Task: estimate the PBEsol, on the structure from r2SCAN+rVV10 result for Mg2ScAlSe5 (P3m1).
Answer: PBEsol high-frequency dielectric constant 7.1

Q: What does PBEsol, on the structure from r2SCAN+rVV10 give for CsAuO (Pnma)?
A: The PBEsol high-frequency dielectric constant is 4.17.

Task: estimate the PBEsol, on the structure from r2SCAN+U result for VSiF6 (R-3).
Answer: PBEsol high-frequency dielectric constant 2.32